* C6 Nb1 Ti5 in C2/m, no. 12: PET-OMat-S (machine-learned potential) minimum optical phonon frequency ω_min at the Γ point (imaginary modes negative) 213.7 cm-1
* Bi1 La2 Te1 in I41/amd, no. 141: PET-MAD-S 1.6 (machine-learned potential) minimum optical phonon frequency ω_min at the Γ point (imaginary modes negative) 26.68 cm-1